Calculated properties

| Crystal | Space group | Method | Result |
|---|---|---|---|
| BaFeF4 | No. 36 | r2SCAN+U | rms displacement along one axis at 0 K (Ba) 0.041 Å; rms displacement along one axis at 0 K (Fe) 0.044 Å; rms displacement along one axis at 0 K (F) 0.070 Å |
| CsCaP3O9 | No. 62 | r²SCAN | vibrational free energy (50 K) 90 meV/atom; vibrational free energy (100 K) 87 meV/atom; vibrational free energy (200 K) 76 meV/atom; vibrational free energy (298 K) 59 meV/atom; vibrational free energy (600 K) -27 meV/atom; vibrational free energy (1000 K) -191 meV/atom |